Within HSE06, a neutral vacant In site (14-fold site) in Rh2In5 (space group C2/m) (supercell size: 28 atoms, chemical potential limit: Rh-rich) (remark: doubtful: it includes the strain energy of another functional's geometry) is found to have an E_form of 0.79 eV.

A neutral Cd antisite on the Na site in Na2CdBr4 (space group Cmmm) (relative to the pure elements, supercell of 28 atoms) was studied in r2SCAN, where its E_form equals 3.41 eV.

Within r2SCAN, a neutral vacant Tl site in ThTl2F6 (space group P-62m) (relative to the pure elements, supercell of 27 atoms) is found to have an E_form of 3.58 eV.

A neutral Sb antisite on the Ca site in Ca2RhNi3Sb4 (space group P-4m2) (relative to the pure elements, supercell of 30 atoms) was studied in HSE06 (remark: doubtful: it includes the strain energy of another functional's geometry), where its E_form equals 2.17 eV.